{"formula": "CH3OH* → CH3O* + H* step on ruthenium(10-15) carrying 2.4 preadsorbed N,N'-dimethylacetamidinate (Me-amd) ligands per nm²", "case": "1.69 nm² cell, Me-amd: N,N'-dimethylacetamidinate", "xc": "harmonic transition-state theory on rev-vdW-DF2", "remark": "this method missed its lab check on clean surfaces' barriers; any barrier to entering the layer is left out", "log10(reaction probability per collision from the gas) at 300 °C, site blocking by the layer ignored": -1.7}
{"formula": "surface reaction HCOOH_ads → HCOO_ads + H_ads on Mo(321) with 7.2 × 10¹⁴ cm⁻² of preadsorbed Cl", "case": "slab area 1.11 × 10⁻¹⁴ cm² per cell", "xc": "harmonic transition-state theory on optB88-vdW//rev-vdW-DF2", "remark": "the same calculation in rev-vdW-DF2 missed its lab check on clean surfaces' barriers; any barrier to entering the layer is left out", "log10(reaction probability per collision from the gas) at 300 °C, site blocking by the layer ignored": 0.0}
{"formula": "reaction Ir(EtCp)(chd)* → Ir(cyclo[C(CHCH3)CHCHCHCH])(chd)* + H* on Ir(111) precovered with 3.7 NH per nm²", "case": "1.61 nm² cell, chd: 1,3-cyclohexadiene", "xc": "harmonic transition-state theory on RPBE//rev-vdW-DF2", "remark": "the layer has a lower arrangement that the search missed; the search may have missed a lower arrangement of the layer; any barrier to entering the layer is left out; may be too fast, as any rise to the separated fragments isn't counted", "log10(reaction probability per collision from the gas) at 300 °C, site blocking by the layer ignored": -22.7}
{"formula": "HCOOH* dissociation to COOH* and H* on Rh(211) with 1.7 preadsorbed methylcyclopentadienyl groups per nm²", "case": "slab area 1.78 × 10⁻¹⁴ cm² per cell", "xc": "harmonic transition-state theory on rev-vdW-DF2", "remark": "this method missed its lab check on clean surfaces' barriers; the layer has a lower arrangement that the search missed; any barrier to entering the layer is left out; no saddle, as the path falls straight to the products", "log10(reaction probability per collision from the gas) at 300 °C, site blocking by the layer ignored": 0.0}